Relaxed structures from a DFT study of these cases:
- an O vacancy with added H near the interface of SiO2 on the polar faces of 4H-SiC
- an O vacancy near the interface of SiO2 on the polar faces of 4H-SiC

They can include metastable forms and reference structures, such as a clean host or a free molecule. Learned potentials proposed many of the starting structures, and made any amorphous part.

A periodic cell (C91H9O62Si120, net moment 1 μB), relaxed in r2SCAN:
282
Lattice="11.0972 0 0 -0.4268 11.089 0 -0.8096 0.6209 25.9901" pbc="T T T"
C 4.069 4.639 0.522
C 4.933 1.633 0.644
C 3.169 7.627 0.644
C 1.891 2.386 0.737
C 10.002 3.062 0.734
C 6.157 6.863 0.7
C 8.274 9.031 0.698
C 2.315 10.559 0.748
C 10.847 0.121 0.751
C 7.949 1.033 0.75
C 7.032 3.89 0.78
C 9.199 6.06 0.791
C 0.183 8.299 0.801
C 5.301 9.816 0.78
C 1.05 5.347 0.933
Si 3.629 2.901 1.234
Si 2.787 5.867 1.218
Si 0.608 3.602 1.324
Si 5.744 5.131 1.303
Si 7.862 7.319 1.337
Si 4.879 8.088 1.336
Si 1.894 8.822 1.348
Si 7.029 10.319 1.276
Si 1.458 0.667 1.366
Si 6.592 2.176 1.356
Si 8.741 4.321 1.379
Si -0.212 6.591 1.426
Si 9.982 9.508 1.371
Si 4.031 11.043 1.357
Si 9.633 1.376 1.478
C 1.471 0.675 3.249
C 6.595 2.157 3.24
C 3.623 2.903 3.161
C 0.621 3.616 3.235
C 5.738 5.118 3.202
C 2.783 5.857 3.168
C 7.883 7.323 3.225
C 4.886 8.079 3.221
C 1.908 8.812 3.235
C 7.036 10.316 3.193
C 4.036 11.04 3.238
C 9.605 1.4 3.317
C 8.742 4.362 3.254
C -0.223 6.589 3.293
C 10.002 9.532 3.254
Si 5.312 3.394 3.846
Si 2.344 4.133 3.818
Si 4.468 6.351 3.846
Si 6.599 8.576 3.836
Si 6.172 0.434 3.861
Si 3.187 1.184 3.853
Si 0.214 1.907 3.907
Si 8.303 2.641 3.886
Si 10.453 4.853 3.881
Si 7.448 5.599 3.853
Si 1.502 7.079 3.857
Si 9.585 7.814 3.888
Si 3.611 9.312 3.867
Si 0.621 10.035 3.877
Si 8.73 10.762 3.892
C 5.317 3.388 5.747
C 2.346 4.13 5.733
C 7.45 5.602 5.747
C 4.467 6.351 5.745
C 6.597 8.571 5.738
C 6.174 0.423 5.755
C 3.188 1.179 5.758
C 0.206 1.906 5.787
C 8.302 2.639 5.768
C 10.45 4.856 5.765
C 1.498 7.081 5.753
C 9.588 7.817 5.772
C 3.613 9.309 5.763
C 0.626 10.037 5.773
C 8.729 10.765 5.775
Si 1.485 0.677 6.402
Si 9.585 1.404 6.385
Si 6.591 2.144 6.38
Si 3.616 2.899 6.388
Si 0.644 3.635 6.381
Si 8.736 4.368 6.373
Si 5.739 5.117 6.369
Si 2.769 5.85 6.385
Si -0.212 6.585 6.373
Si 7.871 7.334 6.367
Si 4.893 8.075 6.379
Si 1.912 8.806 6.393
Si 10.015 9.541 6.4
Si 7.021 10.285 6.396
Si 4.041 11.032 6.393
C 7.868 7.34 8.244
C 1.484 0.679 8.294
C 9.583 1.4 8.26
C 6.588 2.135 8.264
C 3.619 2.893 8.289
C 0.649 3.636 8.262
C 8.738 4.365 8.253
C 5.734 5.118 8.253
C 2.765 5.849 8.285
C -0.208 6.589 8.251
C 4.893 8.073 8.274
C 1.912 8.806 8.284
C 10.017 9.544 8.286
C 7.021 10.288 8.29
C 4.04 11.029 8.291
Si 7 3.865 8.846
Si 9.168 6.122 8.835
Si 7.881 0.926 8.921
Si 4.888 1.66 8.945
Si 1.915 2.409 8.93
Si 10.045 3.115 8.857
Si 4.04 4.616 8.925
Si 1.058 5.354 8.917
Si 6.17 6.839 8.898
Si 3.194 7.574 8.924
Si 0.203 8.309 8.908
Si 8.302 9.054 8.91
Si 5.315 9.793 8.929
Si 2.336 10.531 8.922
Si -0.658 11.275 8.914
C 10.056 3.103 10.721
C 6.991 3.855 10.699
C 9.167 6.127 10.686
C 7.884 0.93 10.834
C 1.913 2.417 10.839
C 4.043 4.617 10.834
C 1.057 5.35 10.829
C 6.172 6.837 10.796
C 3.198 7.575 10.831
C 0.198 8.303 10.8
C 8.301 9.053 10.807
C 5.315 9.792 10.835
C 2.332 10.532 10.812
C -0.663 11.282 10.808
C 4.886 1.658 10.876
Si 8.738 4.362 11.117
Si 1.477 0.683 11.421
Si 5.777 5.099 11.403
Si -0.252 6.569 11.41
Si 7.887 7.307 11.402
Si 1.901 8.807 11.431
Si 10.019 9.55 11.409
Si 9.592 1.433 11.464
Si 6.611 2.171 11.462
Si 3.606 2.908 11.511
Si 0.609 3.629 11.468
Si 2.769 5.851 11.467
Si 4.907 8.068 11.475
Si 7.026 10.287 11.452
Si 4.026 11.006 11.489
C 8.744 4.345 12.842
C 1.481 0.684 13.28
C 5.82 5.086 13.285
C -0.28 6.541 13.314
C 7.906 7.278 13.3
C 1.883 8.803 13.307
C 10.021 9.566 13.28
C 7.026 10.286 13.342
C 9.589 1.459 13.446
C 6.625 2.182 13.398
C 0.57 3.632 13.425
C 2.788 5.865 13.376
C 4.924 8.061 13.421
C 4.023 10.986 13.411
C 3.588 2.926 13.476
Si 7.641 5.445 13.816
Si 8.36 2.885 13.9
Si 10.2 4.8 13.87
Si 4.559 6.305 13.939
Si 1.425 7.08 13.913
Si 9.601 7.822 13.866
Si 0.623 10.052 13.902
Si 8.734 10.784 13.947
Si 6.172 0.432 13.976
Si 3.168 1.153 13.977
Si 0.231 1.88 14.009
Si 5.353 3.418 13.978
Si 6.667 8.533 13.981
Si 3.562 9.222 14.046
Si 2.252 4.201 14.059
C 8.724 4.414 15.167
H 1.264 7.154 15.36
O 9.544 7.955 15.498
O 0.676 10.218 15.55
O 6.051 0.429 15.593
O 2.963 1.032 15.611
O 5.516 3.628 15.612
O 4.796 6.168 15.571
O 6.993 8.572 15.616
O 8.739 10.528 15.582
O 0.435 1.666 15.672
O 2 4.483 15.679
O 3.334 8.948 15.666
Si 1.537 0.551 16.239
Si 8.492 9.016 16.15
H 8.703 4.455 16.253
Si 5.192 4.918 16.537
H 10.402 1.747 17.103
Si 2.406 5.135 17.115
O 2.449 6.751 17.11
Si 3.087 8.247 17.124
Si 6.221 0.743 17.153
O 7.447 1.783 17.311
O 3.888 4.571 17.428
O 6.283 5.286 17.667
O 8.762 8.963 17.719
O 4.886 1.448 17.761
O 4.55 8.176 17.799
O 1.226 11.507 17.841
O 6.088 10.403 17.875
O 10.012 1.52 17.959
O 2.098 9.108 18.077
O 1.51 4.587 18.347
Si 8.601 2.143 18.384
O 8.72 3.765 18.521
Si 5.587 9.065 18.647
O 8.956 6.475 18.694
Si 8.401 7.982 18.947
Si 1.483 10.326 18.951
O 6.788 8.066 19.06
Si 4.568 2.213 19.159
O 3.008 2.608 19.297
Si 5.892 5.037 19.263
O 5.508 3.478 19.419
Si 8.707 5.072 19.482
Si 1.892 3.703 19.667
H 4.838 5.926 19.74
O 0.073 10.009 19.665
O 8.146 1.432 19.768
O 4.858 9.553 19.991
O 7.238 5.234 20.144
O 0.539 2.983 20.193
O 2.509 10.673 20.176
O 4.978 1.161 20.308
O 9.068 8.564 20.286
O 9.811 4.857 20.637
Si 4.06 10.763 20.681
Si -0.998 9.681 20.83
O 2.427 4.65 20.903
Si 8.661 1.149 21.269
Si -0.516 3.581 21.28
O 9.246 10.97 21.308
O 9.52 2.458 21.706
O 1.021 6.683 21.783
O -0.226 9.025 22.1
O 7.347 0.917 22.207
Si 1.631 5.234 22.197
O 4.51 10.66 22.235
O 0.393 4.193 22.498
Si 0.141 7.614 22.775
O 9.864 6.801 23.139
Si 5.618 11.521 23.066
O 2.485 5.493 23.551
O 5.227 1.587 23.813
O 8.563 4.416 24.019
O 1.064 7.83 24.109
O 4.084 3.698 24.231
O 9.7 2.04 24.298
Si 9.451 5.78 24.33
O 5.064 5.987 24.309
O 3.892 8.156 24.278
O 6.66 8.243 24.287
O 2.299 10.056 24.308
O 8.698 10.38 24.329
O 6.148 10.651 24.307
O -0.018 11.288 24.319
O 2.647 1.543 24.354
Si 3.666 5.174 24.626
Si 4.081 2.198 24.749
Si 5.296 7.511 24.823
Si 2.388 8.515 24.78
Si 7.307 9.672 24.837
H -0.373 5.312 24.901
Si 1.483 11.303 24.893
Si 9.61 11.645 24.877
Si 8.703 3.113 25.011
O 7.386 2.119 25.336
O 8.59 6.733 25.337
H 1.023 2.996 25.63
H 6.244 4.501 25.675
H -0.645 8.872 25.696
H 4.459 10.441 25.677

A periodic cell (C91H9O62Si120, charge -1), relaxed in r2SCAN:
282
Lattice="11.0972 0 0 -0.4268 11.089 0 -0.8096 0.6209 25.9901" pbc="T T T"
C 4.074 4.655 0.523
C 4.943 1.642 0.637
C 3.189 7.648 0.649
C 7.962 1.044 0.749
C 1.898 2.399 0.736
C 10.012 3.068 0.746
C 1.05 5.351 0.711
C 9.152 6.061 0.742
C 6.173 6.878 0.695
C 8.28 9.043 0.704
C 10.858 0.13 0.756
C 7.036 3.897 0.775
C 0.192 8.311 0.77
C 5.311 9.827 0.791
C 2.321 10.578 0.751
Si 3.636 2.913 1.222
Si 2.773 5.877 1.196
Si 6.604 2.186 1.345
Si 0.611 3.629 1.293
Si 5.756 5.145 1.288
Si -0.226 6.573 1.314
Si 7.872 7.324 1.346
Si 4.894 8.097 1.335
Si 1.899 8.834 1.331
Si 7.04 10.335 1.278
Si 1.463 0.682 1.363
Si 8.75 4.335 1.359
Si 9.992 9.514 1.357
Si 4.038 11.055 1.352
Si 9.644 1.392 1.47
C 2.775 5.864 3.141
C 1.474 0.687 3.249
C 6.596 2.163 3.237
C 3.627 2.91 3.156
C 0.627 3.635 3.209
C 8.739 4.364 3.249
C 5.738 5.126 3.195
C -0.23 6.584 3.219
C 7.877 7.337 3.236
C 4.889 8.086 3.223
C 1.906 8.821 3.223
C 10.006 9.536 3.246
C 7.039 10.324 3.198
C 4.038 11.048 3.237
C 9.609 1.405 3.316
Si 3.189 1.192 3.844
Si 5.316 3.401 3.834
Si 2.343 4.142 3.798
Si 10.45 4.862 3.849
Si 7.45 5.606 3.841
Si 4.462 6.356 3.826
Si 1.488 7.081 3.818
Si 6.6 8.584 3.836
Si 6.175 0.441 3.854
Si 0.216 1.924 3.888
Si 8.305 2.647 3.874
Si 9.59 7.811 3.858
Si 3.61 9.317 3.854
Si 0.622 10.042 3.864
Si 8.735 10.767 3.882
C 5.317 3.391 5.742
C 2.346 4.134 5.722
C 10.45 4.861 5.747
C 7.448 5.605 5.742
C 4.462 6.354 5.733
C 1.492 7.083 5.73
C 6.595 8.576 5.74
C 6.173 0.426 5.753
C 3.189 1.183 5.754
C 0.206 1.913 5.776
C 8.301 2.64 5.764
C 9.592 7.816 5.755
C 3.611 9.313 5.756
C 0.626 10.042 5.766
C 8.73 10.766 5.771
Si 1.484 0.682 6.389
Si 9.585 1.407 6.372
Si 6.59 2.147 6.37
Si 3.616 2.903 6.376
Si 0.643 3.642 6.365
Si 8.736 4.37 6.357
Si 5.737 5.121 6.356
Si 2.764 5.854 6.366
Si -0.213 6.586 6.356
Si 7.872 7.336 6.352
Si 4.89 8.077 6.368
Si 1.909 8.806 6.375
Si 10.015 9.54 6.385
Si 7.021 10.288 6.389
Si 4.04 11.035 6.383
C 8.737 4.364 8.244
C 5.732 5.119 8.245
C -0.209 6.588 8.241
C 7.868 7.339 8.236
C 1.482 0.679 8.287
C 9.583 1.399 8.253
C 6.585 2.135 8.259
C 3.616 2.893 8.283
C 0.647 3.636 8.252
C 2.762 5.849 8.274
C 4.89 8.073 8.268
C 1.909 8.804 8.274
C 10.015 9.542 8.278
C 7.019 10.288 8.287
C 4.037 11.028 8.286
Si 10.044 3.114 8.847
Si 6.998 3.865 8.836
Si 9.167 6.12 8.824
Si 7.879 0.925 8.912
Si 4.886 1.659 8.936
Si 1.912 2.408 8.92
Si 4.037 4.616 8.914
Si 1.056 5.353 8.905
Si 6.168 6.839 8.887
Si 3.191 7.573 8.913
Si 0.201 8.307 8.896
Si 8.301 9.053 8.9
Si 5.312 9.792 8.921
Si 2.333 10.53 8.911
Si -0.66 11.273 8.904
C 10.054 3.098 10.714
C 6.988 3.852 10.691
C 9.164 6.122 10.677
C 7.882 0.926 10.829
C 1.909 2.412 10.833
C 4.039 4.612 10.828
C 1.054 5.345 10.821
C 6.168 6.833 10.789
C 3.194 7.571 10.825
C 0.196 8.298 10.792
C 8.298 9.049 10.8
C 5.311 9.788 10.831
C 2.328 10.527 10.806
C -0.665 11.277 10.802
C 4.882 1.654 10.872
Si 8.735 4.357 11.108
Si 1.474 0.677 11.416
Si 5.773 5.095 11.394
Si -0.255 6.563 11.4
Si 7.884 7.302 11.392
Si 1.898 8.802 11.424
Si 10.015 9.545 11.401
Si 7.023 10.282 11.446
Si 9.59 1.428 11.458
Si 6.608 2.166 11.455
Si 3.602 2.902 11.506
Si 0.606 3.623 11.461
Si 2.766 5.846 11.459
Si 4.903 8.063 11.468
Si 4.022 11.001 11.485
C 8.74 4.337 12.834
C 1.477 0.675 13.278
C 5.816 5.078 13.277
C -0.284 6.532 13.304
C 7.901 7.27 13.29
C 1.879 8.795 13.302
C 10.017 9.557 13.273
C 7.021 10.278 13.338
C 9.586 1.45 13.445
C 6.621 2.174 13.391
C 0.565 3.623 13.421
C 2.783 5.857 13.37
C 4.919 8.053 13.416
C 4.018 10.979 13.412
C 3.582 2.916 13.476
Si 7.637 5.437 13.808
Si 8.356 2.878 13.894
Si 10.196 4.792 13.862
Si 4.555 6.296 13.934
Si 1.421 7.071 13.906
Si 9.597 7.813 13.854
Si 0.617 10.042 13.897
Si 8.729 10.773 13.945
Si 6.168 0.425 13.975
Si 3.16 1.141 13.985
Si 0.228 1.869 14.01
Si 5.349 3.409 13.971
Si 6.663 8.524 13.974
Si 3.556 9.213 14.047
Si 2.247 4.193 14.056
C 8.719 4.407 15.161
H 1.258 7.145 15.353
O 9.541 7.939 15.485
O 0.665 10.2 15.546
O 6.051 0.428 15.591
O 2.949 1.009 15.619
O 5.515 3.617 15.603
O 4.794 6.156 15.564
O 6.99 8.555 15.607
O 8.735 10.508 15.578
O 0.433 1.648 15.673
O 1.988 4.472 15.673
O 3.323 8.935 15.667
Si 8.489 8.995 16.148
H 8.698 4.447 16.247
Si 1.524 0.524 16.256
Si 5.189 4.905 16.532
H 10.393 1.742 17.088
Si 2.399 5.117 17.114
O 2.444 6.734 17.099
Si 3.076 8.232 17.128
Si 6.216 0.725 17.159
O 7.434 1.77 17.326
O 3.881 4.552 17.413
O 6.28 5.271 17.657
O 8.766 8.922 17.712
O 4.871 1.41 17.768
O 4.538 8.165 17.799
O 10.003 1.482 17.934
O 6.091 10.376 17.857
O 1.196 11.456 17.859
O 2.081 9.076 18.087
O 1.507 4.57 18.344
Si 8.604 2.112 18.394
O 8.737 3.731 18.537
Si 5.59 9.042 18.643
O 8.961 6.435 18.699
Si 8.398 7.94 18.945
O 6.784 8.026 19.029
Si 1.473 10.284 18.988
Si 4.558 2.189 19.164
O 3.002 2.6 19.3
Si 5.895 5.012 19.257
O 5.508 3.451 19.391
Si 8.716 5.037 19.506
Si 1.882 3.696 19.679
H 4.835 5.896 19.73
O 8.167 1.377 19.767
O 0.099 9.94 19.756
O 4.88 9.543 19.989
O 7.236 5.195 20.133
O 0.53 2.966 20.185
O 2.531 10.644 20.181
O 4.974 1.147 20.318
O 9.048 8.532 20.277
O 9.814 4.824 20.663
Si 4.081 10.741 20.697
O 2.409 4.655 20.904
Si 10.085 9.6 20.897
Si 8.673 1.103 21.276
Si -0.511 3.546 21.309
O 9.244 10.915 21.331
O 9.536 2.405 21.703
O 0.957 6.642 21.827
O 7.345 0.9 22.192
Si 1.605 5.211 22.218
O -0.347 8.901 22.192
O 4.544 10.636 22.245
O 0.425 4.112 22.516
Si 0.117 7.523 22.918
Si 5.62 11.546 23.077
O 2.474 5.478 23.561
O 10.101 6.621 23.617
O 5.184 1.623 23.746
Si 8.435 6.107 23.679
O 8.563 4.39 24.014
O 1.179 7.891 24.098
O 4.116 3.731 24.246
O 6.578 8.404 24.222
O 9.73 2.061 24.317
O 5.05 6.024 24.305
O 3.934 8.211 24.284
O 2.37 10.13 24.333
O 8.698 10.417 24.333
O -0.006 11.282 24.323
O 2.624 1.603 24.363
O 6.164 10.792 24.382
Si 3.669 5.202 24.628
Si 4.08 2.227 24.737
Si 5.332 7.543 24.811
Si 2.45 8.579 24.788
Si 7.295 9.741 24.845
Si 1.493 11.341 24.898
Si 9.623 11.669 24.881
Si 8.723 3.162 25.002
O 7.405 2.135 25.348
O 8.127 6.686 25.3
H 1.03 3.005 25.628
H 0.161 5.978 25.603
H 6.257 4.51 25.67
H -0.633 8.917 25.662
H 4.473 10.453 25.689

A periodic cell (C91H9O62Si120, charge -1), relaxed in r2SCAN:
282
Lattice="11.0972 0 0 -0.4268 11.089 0 -0.8096 0.6209 25.9901" pbc="T T T"
C 0.543 5.22 0.225
C 4.063 4.593 0.453
C 4.913 1.637 0.636
C 3.173 7.718 0.599
C 7.92 1.03 0.741
C 1.86 2.407 0.715
C 6.196 6.888 0.656
C 8.271 9.035 0.703
C 2.303 10.584 0.744
C 10.837 0.111 0.76
C 9.934 3.006 0.806
C 6.991 3.91 0.807
C 0.176 8.289 0.773
C 5.298 9.807 0.806
C 9.101 6.063 0.853
Si 3.604 2.915 1.204
Si 0.535 3.608 1.224
Si 6.57 2.19 1.347
Si 5.686 5.203 1.334
Si -0.258 6.562 1.323
Si 1.885 8.833 1.32
Si 7.012 10.319 1.273
Si 1.444 0.684 1.362
Si 8.682 4.309 1.424
Si 3.366 6.053 1.427
Si 7.832 7.336 1.364
Si 4.883 8.039 1.368
Si 9.976 9.497 1.371
Si 4.031 11.041 1.353
Si 9.59 1.341 1.501
C 3.611 2.917 3.144
C 1.461 0.685 3.243
C 6.581 2.15 3.239
C 0.609 3.645 3.158
C 5.756 5.102 3.234
C 2.724 5.853 3.2
C -0.225 6.568 3.213
C 7.862 7.329 3.248
C 1.899 8.815 3.217
C 7.034 10.318 3.198
C 4.023 11.05 3.236
C 9.588 1.387 3.333
C 8.727 4.35 3.286
C 4.891 8.114 3.252
C 9.997 9.526 3.252
Si 3.179 1.196 3.837
Si 5.308 3.396 3.841
Si 2.317 4.138 3.791
Si 4.461 6.355 3.762
Si 1.475 7.078 3.831
Si 6.163 0.431 3.853
Si 0.202 1.926 3.868
Si 8.283 2.633 3.891
Si 10.446 4.853 3.851
Si 7.439 5.594 3.87
Si 9.582 7.8 3.855
Si 6.589 8.588 3.853
Si 3.606 9.319 3.861
Si 0.616 10.037 3.862
Si 8.722 10.752 3.896
C 3.18 1.181 5.749
C 5.306 3.386 5.749
C 2.335 4.128 5.718
C 10.447 4.857 5.747
C 4.464 6.355 5.726
C 1.484 7.086 5.736
C 6.166 0.42 5.755
C 0.198 1.917 5.763
C 8.29 2.634 5.774
C 7.447 5.604 5.762
C 9.59 7.808 5.753
C 6.596 8.574 5.753
C 3.601 9.311 5.762
C 0.618 10.042 5.764
C 8.723 10.759 5.78
Si 1.476 0.683 6.381
Si 9.579 1.404 6.371
Si 6.578 2.143 6.375
Si 3.606 2.901 6.375
Si 0.639 3.64 6.364
Si 8.73 4.368 6.363
Si 5.724 5.124 6.354
Si 2.77 5.855 6.353
Si -0.215 6.583 6.358
Si 7.869 7.334 6.361
Si 4.883 8.067 6.364
Si 1.902 8.806 6.378
Si 10.011 9.534 6.385
Si 7.013 10.284 6.395
Si 4.031 11.031 6.381
C 8.733 4.362 8.249
C 5.726 5.116 8.249
C -0.216 6.586 8.244
C 7.864 7.339 8.244
C 1.474 0.679 8.283
C 9.578 1.398 8.254
C 6.578 2.133 8.264
C 3.609 2.892 8.284
C 0.641 3.634 8.253
C 2.756 5.848 8.271
C 4.884 8.073 8.271
C 1.902 8.803 8.278
C 10.009 9.539 8.279
C 7.013 10.288 8.293
C 4.03 11.028 8.287
Si 10.038 3.112 8.847
Si 6.991 3.865 8.836
Si 9.161 6.118 8.826
Si 7.873 0.925 8.912
Si 4.878 1.659 8.935
Si 1.906 2.407 8.917
Si 4.031 4.616 8.911
Si 1.052 5.352 8.902
Si 6.162 6.838 8.886
Si 3.186 7.571 8.909
Si 0.195 8.305 8.896
Si 8.295 9.052 8.902
Si 5.305 9.791 8.92
Si 2.327 10.53 8.909
Si -0.666 11.271 8.901
C 10.048 3.098 10.715
C 6.983 3.852 10.693
C 9.159 6.122 10.681
C 7.876 0.927 10.83
C 1.903 2.412 10.832
C 4.034 4.613 10.828
C 1.048 5.345 10.821
C 6.163 6.834 10.791
C 3.188 7.571 10.824
C 0.189 8.298 10.794
C 8.293 9.049 10.803
C 5.306 9.789 10.832
C 2.322 10.528 10.805
C -0.67 11.277 10.801
C 4.876 1.654 10.872
Si 8.73 4.357 11.108
Si 1.468 0.678 11.413
Si 5.767 5.095 11.392
Si -0.26 6.563 11.399
Si 7.879 7.302 11.392
Si 1.893 8.802 11.42
Si 10.01 9.546 11.4
Si 7.017 10.283 11.445
Si 9.585 1.428 11.455
Si 6.603 2.167 11.453
Si 3.597 2.904 11.501
Si 0.601 3.624 11.457
Si 2.76 5.846 11.456
Si 4.897 8.063 11.466
Si 4.017 11.002 11.482
C 8.735 4.339 12.835
C 1.472 0.677 13.276
C 5.811 5.08 13.279
C -0.289 6.534 13.306
C 7.897 7.272 13.294
C 1.874 8.797 13.3
C 10.012 9.559 13.274
C 7.016 10.28 13.339
C 9.581 1.452 13.443
C 6.615 2.176 13.391
C 0.56 3.625 13.419
C 2.778 5.859 13.368
C 4.914 8.055 13.417
C 4.013 10.981 13.411
C 3.577 2.919 13.472
Si 7.632 5.439 13.808
Si 8.351 2.879 13.891
Si 10.191 4.793 13.861
Si 4.549 6.297 13.932
Si 1.416 7.073 13.903
Si 9.592 7.815 13.856
Si 0.613 10.044 13.894
Si 8.725 10.777 13.942
Si 6.164 0.428 13.971
Si 3.157 1.145 13.976
Si 0.222 1.873 14.004
Si 5.343 3.411 13.969
Si 2.242 4.194 14.048
Si 6.658 8.526 13.973
Si 3.551 9.216 14.04
C 8.715 4.407 15.161
H 1.255 7.148 15.35
O 9.537 7.944 15.49
O 0.664 10.204 15.544
O 6.05 0.435 15.59
O 2.948 1.02 15.612
O 5.504 3.617 15.606
O 4.784 6.158 15.566
O 6.985 8.561 15.61
O 8.73 10.516 15.578
O 0.424 1.653 15.67
O 1.988 4.473 15.669
O 3.316 8.94 15.661
Si 8.484 9.003 16.143
Si 1.521 0.534 16.24
H 8.695 4.447 16.247
Si 5.178 4.906 16.531
H 10.381 1.736 17.088
Si 2.39 5.121 17.106
O 2.432 6.738 17.104
Si 3.071 8.234 17.117
Si 6.21 0.736 17.154
O 7.429 1.779 17.334
O 3.872 4.561 17.421
O 6.269 5.268 17.664
O 8.757 8.939 17.712
O 4.867 1.428 17.76
O 4.538 8.16 17.781
O 1.201 11.475 17.845
O 9.999 1.503 17.947
O 6.08 10.388 17.859
O 2.086 9.087 18.081
O 1.489 4.567 18.33
Si 8.597 2.127 18.399
O 8.722 3.748 18.545
Si 5.574 9.05 18.63
O 8.942 6.455 18.709
Si 8.385 7.964 18.944
O 6.772 8.045 19.039
Si 1.468 10.299 18.964
Si 4.54 2.195 19.157
O 2.977 2.585 19.281
Si 5.873 5.02 19.259
O 5.477 3.464 19.412
Si 8.695 5.055 19.506
Si 1.865 3.688 19.657
H 4.821 5.915 19.73
O 0.071 9.967 19.699
O 8.159 1.405 19.78
O 4.841 9.54 19.966
O 7.215 5.212 20.145
O 0.504 2.986 20.187
O 2.502 10.652 20.181
O 4.955 1.149 20.308
O 9.033 8.558 20.284
O 9.786 4.853 20.674
Si 4.058 10.743 20.683
O 2.419 4.636 20.876
Si 10.082 9.643 20.858
Si 8.66 1.128 21.29
Si -0.529 3.576 21.309
O 9.249 10.95 21.327
O 9.511 2.443 21.723
O 1.006 6.653 21.774
O -0.289 8.949 22.129
O 7.336 0.906 22.208
Si 1.639 5.212 22.187
O 4.537 10.622 22.221
O 0.416 4.162 22.505
Si 0.224 7.598 22.837
Si 5.611 11.503 23.081
O 2.507 5.462 23.523
O 10.11 6.735 23.483
O 5.172 1.545 23.797
O 1.248 7.912 24.038
O 4.18 3.711 24.199
O 8.935 4.447 24.168
O 6.689 8.282 24.209
O 9.712 2.011 24.316
O 5.06 6.03 24.262
O 3.984 8.255 24.257
O 2.39 10.17 24.299
O 8.712 10.364 24.328
O 6.164 10.679 24.336
O -0.009 11.262 24.32
O 2.597 1.634 24.357
Si 3.699 5.171 24.605
Si 4.07 2.221 24.744
Si 9.593 5.857 24.74
Si 5.352 7.537 24.8
Si 2.498 8.626 24.771
Si 7.314 9.674 24.84
Si 1.492 11.355 24.895
Si 9.62 11.62 24.891
Si 8.753 3.095 25.071
O 7.391 2.125 25.322
O 8.319 6.662 25.382
H 1.023 2.985 25.607
H 6.229 4.537 25.702
H -0.646 8.913 25.666
H 4.46 10.428 25.703
H 0.724 6.102 25.843
